Simulation summary

r²SCAN+rVV10 gives a free-standing GeO$_{2}$(110) thin film (rutile, P42/mnm, 6 cation layers) (2×1 cell, bare, doped with 2 Sc for Ge and 1 O vacancy per 36 Å² cell, dopants in the outermost cation layer) (remark: not checked against measurements) an average effective coordination number of Sc of 5.85, a mean Sc–ligand bond length of 2.157 Å, an average Bader charge on the scandium atoms of 2.13 e, a min. Sc–Sc pair distance of 2.99 Å, a separation of the closest Sc–V_O pair of 3.21 Å and a bond-vector change averaged over bonds far from the dopants of 0.01 Å.